formula & space group & case & theory & remark & result \\
\hline
amorphous form of InGaZnO4 & - & Zn atom (bonded to 4 O; 3.72 Å from the defect) at interstitial H (charge +1; as a hydroxyl; nearest metals Zn at 2.3 Å, Ga at 2.4 Å, Zn at 2.8 Å, In at 3.0 Å and Ga at 3.1 Å) & LAK on r²SCAN geometries & such values missed their lab check; a learned potential made the glass; the structure isn't a minimum in HSE06; includes a lasting rearrangement of the glass & ⁶⁷Zn quadrupolar coupling constant C_Q 22.6 MHz \\
interstitial H in amorphous In-Zn oxide (In:Zn = 5:1) & - & mean over sites, Fermi level at the conduction band minimum, against ½H2 & DD-PBE0 & a learned potential made the glass; not checked against measurements; some of its traps are shallow in r2SCAN, and may ionise in a larger cell & ΔEf (charge -1) 0.74 eV \\
B1 MgO & - & Ga atom occupying a Mg lattice site (Ga_Mg), q = +1, no scattering by free electrons or holes & PBEsol (partly with r²SCAN force constants) + T-matrix and Boltzmann transport & the same calculation in r2SCAN missed its lab check on dopants that give free carriers; the defect's scattering is probably a little low & κph (T = 300 K, n_def = 1 × 10¹⁷ cm⁻³) 54.2 W m-1 K-1; 300 K lattice thermal conductivity at a defect density of 1E18 cm-3 54.1 W m-1 K-1; lattice heat conductivity for 1 × 10¹⁹ defects per cubic centimeter at room temperature 52.7 W m-1 K-1; phonon thermal conductivity at room temperature and a defect density of 1 × 10²⁰ cm⁻³ 44.2 W m-1 K-1; lattice thermal conductivity (LTC) with 1 × 10^21 defects/cm^3 at room temperature 24.5 W m-1 K-1 \\
Ti substituting on the W site at the (211) twin interface in C11b-type WSi2 & - & solute replacing W at 1.6 Å from the GB plane, coverage of 1 atom per 0.85 nm² & r²SCAN & not checked against measurements & segregation energy relative to a substitutional site in bulk WSi2 (negative = favorable segregation) -0.16 eV \\
wurtzite GaN with 16.7% Sc on the cation sublattice & - & (0001) film, biaxial strain ε = -3%, one quasi-random cation arrangement in a Ga40Sc8N48 cell & r²SCAN+rVV10 & - & (Z*11 + Z*22)/2 of Ga, mean, with axis 3 along c 2.62 e; average Born effective charge of Ga along the c axis 2.78 e; (Z*11 + Z*22)/2 of Sc, mean, with axis 3 along c 3.07 e; average Born effective charge of Sc along the c axis 3.17 e; (Z*11 + Z*22)/2 of N, mean, with axis 3 along c -2.70 e; average Born effective charge of N along the c axis -2.84 e \\
polar Pca2₁ ZrO2 with cation-site Ta and anion-site N fractions of 6.25% and 3.12% respectively & - & no applied stress, random alloy modelled by one Zr30Ta2O62N2 SQS, single-domain, axis convention: 1 the longest axis, 3 parallel to P on the fluorite-referenced branch & HSE & not checked against measurements & C44 90 GPa; C55 82 GPa; C66 120 GPa \\
isolated system of one neutral selenium atom and one neutral cadmium atom & - & spin-polarized (unrestricted), lowest state found & scalar-relativistic r²SCAN & - & mean-square total spin ⟨S²⟩ at a distance of 2.2 Å 0.00; mean-square total spin ⟨S²⟩ at a distance of 2.4 Å 0.00 \\
dissociative electron ionisation of an isolated VOF3 molecule into VOF2⁺, atomic fluorine and 2 outgoing electrons & - & - & CCSD(T)//ωB97X-D3(BJ) & not checked against measurements; some of this molecule's thresholds have a large triples correction & reaction threshold energy from thermochemistry at 0 K 15.31 eV \\
a-In–Ga–Zn–O with cation ratio In:Ga:Zn = 4:2:3 & - & In atom (bonded to 5 O; 3.12 Å from the defect) at interstitial H (charge +1; as a hydroxyl; nearest metals Zn at 2.3 Å, In at 2.4 Å, Ga at 2.5 Å, Zn at 2.7 Å and In at 3.0 Å) & LAK on r²SCAN geometries & such values missed their lab check, which had only other elements; a learned potential made the glass; includes a lasting rearrangement of the glass & ¹¹⁵In C_Q 132 MHz \\
orthorhombic ZrO2 & Pca21, #29 & Ge atom occupying a Zr lattice site (Ge_Zr), chemical potentials referenced to the elemental phases & rev-vdW-DF2 with HSE06 band edges & not checked against measurements & formation energy ΔEf with the Fermi level at the center of the bandgap 6.64 eV; lowest-formation-energy charge state at midgap 0.00 e \\
CH3C(C)CH(a) → CH3CCH(a) + C(a), CoAl(110), Al/Co termination & - & - & r²SCAN+rVV10//rev-vdW-DF2 & not checked against measurements; the slab's lower magnetic state isn't used & energy of reaction with all species adsorbed separately -0.74 eV \\
dissociation step *CCCCC → *CCC + *C2 on the (10-15) facet of Ru & - & - & RPBE//rev-vdW-DF2 & not checked against measurements & energy of reaction with all species adsorbed separately -0.88 eV \\
clean NiSi(010) (Pnma setting, b the shortest axis) & - & surface Ni atom (bonded to 5 Si, and to Hf of the adsorbate; 0.2 Å below the adsorbate-free surface's top heavy atom) beside intact adsorbed HfCl4, coverage = 0.89/nm2 & r²SCAN ΔSCF on r²SCAN+rVV10 geometries & its lab check passed, but had no case like this; the thin slab distorts; the surface is metastable, as it has a lower form; its calibration, in a metal, may not carry over & Ni 2p3/2 core-electron binding energy (CEBE) from EF on a scale anchored to one measured line 853.87 eV \\
Ge(100) 2×1 with both atoms of every dimer bearing one Cl & - & etch step (*Ge)2(*GeCl)GeCl → the surface without it + GeCl2(g) (GeCl2 leaving, with its neighbour's Cl), lateral cell area of 1.28 nm² & r²SCAN+rVV10 & for the first to leave a perfect terrace & ZPE correction to ΔEr to the separated products -0.08 eV \\
isolated system of one neutral selenium atom and one neutral molybdenum atom & - & energies in the center-of-mass system, collision at zero impact parameter, lowest state found & scalar-relativistic Hartree-Fock & not checked against measurements & apsis of the collision at 1000 eV 0.627 Å; apsis of the collision at 3000 eV 0.452 Å \\
*MoF6 → *MoF5 + *F on Mo(110) predosed with hydrogen to 10.7 atoms nm⁻² & - & simulation cell of 1.12 nm² in the surface plane & optB88-vdW//rev-vdW-DF2 & the same calculation in rev-vdW-DF2 missed its lab check on clean surfaces' barriers; the barrier may be too low, as DFT didn't follow the whole path; no saddle was found on the path; it binds differently on the clean surface; the clean surface's value is doubtful & coverage-induced shift of the proposed path's energy maximum (vs. clean surface, gas-phase reference) -0.12 eV \\
isolated system of one neutral sulfur atom and one neutral thallium atom & - & ΔE = E_pair − ΣE_atom, lowest electronic state identified & scalar-relativistic r²SCAN & not checked against measurements; lacks spin-orbit coupling, which matters here & interatomic potential energy U(r) at r = 1.6 Å 8.613 eV; interatomic potential energy U(r) at r = 1.8 Å 1.207 eV; interatomic potential energy U(r) at r = 2 Å -1.836 eV; interatomic potential energy U(r) at r = 2.2 Å -2.862 eV \\
wurtzite GaN with 25% In on the cation sublattice & - & zero stress, one Ga36In12N48 special quasirandom structure (SQS), single-domain & HSE & not checked against measurements & C11 323 GPa; C12 127 GPa; C13 98 GPa; C33 345 GPa; C44 86 GPa \\
loss of one H atom from adsorbed CH3CH to the surface, forming CH3C* and H*, on Si-terminated NbSi2(10-12) & - & - & rev-vdW-DF2 & - & length of the breaking C-H bond in the transition state 1.61 Å; modulus of the imaginary harmonic frequency of the transition structure on a rigid slab 1011 cm^-1; Q_ads^TS (Bader, net) -1.62 e; E_ZPE(TS) − E_ZPE(IS) -0.14 eV \\
hexagonal wurtzite Al0.75Sc0.25N with 4.17% anion-site P doping & - & fully relaxed Al36Sc12P2N46 supercell, one special quasi-random structure & HSE & the same calculation in r2SCAN+rVV10 missed its lab check & thickness-extensional coupling factor squared, k_t² 12.8 % \\
Sr_Hf at the 180° domain wall on (010) in polar orthorhombic Hf0.5Zr0.5O2 (space group Pca2_1) & - & wall preserving the tetragonal pattern and polar-layer registry, alternating cation layers stacked along c, defect of charge -2 at (0, 0, 0) in the nonpolar parent cell, one per 53 Å² of wall, oxygen shifting only within its metal tetrahedron as the wall advances & LDA on r²SCAN+rVV10 geometries & not checked against measurements; the wall slides freely from some places; uncorrected for its images' field, which can attract the wall & overall migration barrier of the domain wall past the defect in the easier direction 0.476 eV; overall barrier to wall passage through the defect, higher-barrier direction 0.526 eV \\
gaseous Mn(MeCp) & - & name: (methylcyclopentadienyl)manganese & binary-encounter-Bethe (BEB) theory on Hartree-Fock orbitals with an ωB97M-V threshold & not checked against measurements; Hartree-Fock's electronic state may differ from DFT's & total electron-impact ionization cross section at the peak 17.1 Å²; electron energy at the peak of the ionisation cross section 71 eV \\
an extra Ru atom in amorphous GeSe2 & - & mean over cells' lowest sites & r²SCAN & not checked against measurements; a learned potential made the glass; the guest binds to a flaw of the glass in some cells; an electronic state is unsure & (0/+) donor level above the valence band 0.25 eV; acceptor ionization energy (−/0) 0.96 eV \\
gaseous GeH2Me⁺ & - & singlet, cation of: dihydrido(methyl)germanium & ωB97X-D3(BJ) & - & Ge–H interatomic distance (central atom to ligand) 1.521 Å; interatomic distance d(Ge-C) 1.897 Å; smallest ∠(C–Ge–H) 121 degrees; largest angle subtended at Ge by C and H 122 degrees; H–Ge–H interatomic angle 117 degrees \\
a-In–Ga–Zn–O with cation ratio In:Ga:Zn = 1:1:4 & - & Zn atom (bonded to 4 O at 1.94 to 2.09 Å) (the lower in coupling of 2 such), quenched sample no. 3, free of defects & r²SCAN with semicore states & such values missed their lab check; a learned potential made the glass & ⁶⁷Zn quadrupolar coupling constant C_Q 18.6 MHz \\
Ni2Si & Pnma & averaged over orientations, single crystal with fully diffuse surfaces & RPBE + a Boltzmann size-effect model & not checked against measurements; its bulk resistivity comes from a calculation that missed its lab check & thin-film resistivity at 295 K and 5 nm thickness 33.7 micro-ohm cm; thin-film resistivity at 295 K and 10 nm thickness 27.4 micro-ohm cm; thin-film resistivity at 295 K and 20 nm thickness 24.1 micro-ohm cm; thin-film resistivity at 295 K and 50 nm thickness 22.2 micro-ohm cm \\
reaction Pt(MeCp)(CH3)3* → Pt(MeCp)(CH3)2* + CH3* on Si-terminated PtSi(011) (axes b < a < c) & - & - & harmonic transition-state theory on RPBE//rev-vdW-DF2 & - & 200 °C forward rate constant, log10(k/s⁻¹) 5.8; 300 °C forward rate constant, log10(k/s⁻¹) 7.1; 400 °C forward rate constant, log10(k/s⁻¹) 7.9; 300 °C reverse rate constant per site at unit coverages, log10(k/s⁻¹) -10.9; log10 of the reactive sticking coefficient at 300 °C -12.3 \\
trigonal Cu2Al3 & P-3m1, #164 & off-center substitutional Cl at the Al site, Al site with multiplicity 1 and Wyckoff letter a & LAK + defect scattering theory & not checked against measurements & direction-averaged residual resistivity per atomic percent in the dilute limit 32.5 μΩ cm per at.% \\
gaseous Ir(Me-amd)(C2H4)2 & - & Me-amd: N,N'-dimethylacetamidinato & ωB97M-V//PBE0-D3(BJ) & - & ground-state spin multiplicity, M = 2S + 1 1 \\
theta-Al2O3 & - & interstitial Mg (Mg_i), in the energetically most favorable arrangement on its migration route & r²SCAN & a rival form or path lies close; not checked against measurements & lowest principal value of the elastic dipole tensor for q = +2, EF = E_VBM (positive = expansive) 5.3 eV; middle eigenvalue of the elastic dipole tensor, charge state +2, EF at the valence band maximum (positive for lattice expansion) 15.1 eV; largest principal value of the elastic dipole tensor in charge state +2 with the Fermi level at the VBM (positive for lattice expansion) 23.2 eV \\
TiN(001)/a-ZrO2/TiN(001) stack with 5.2 extra O atoms per nm² & - & mean line of the regular Zr atoms 3 to 5.5 Å from the metal in the amorphous ZrO2 in a stack & LAK ΔSCF on r²SCAN geometries & one small model of the interface; the oxide's binding energies are probably too high & Fermi-referenced Zr 3d binding energy of the solid minus the vacuum-referenced value for ZrF4 gas -8.98 eV \\
clean, OH-free siloxane surface of α-quartz SiO2(0001) & - & reaction MeOH → OMe* + H* (dissociative adsorption), periodic cell with a 1.44 nm² cross section & HSE06-D3(BJ)//r²SCAN+rVV10 & one edge is a state of the slab's back & calculated thin-slab band gap including surface states before the reaction 7.71 eV; position of the slab's highest filled level on the vacuum scale prior to the reaction step -9.71 eV; vacuum-aligned lowest empty level of the slab before the surface reaction -2.00 eV \\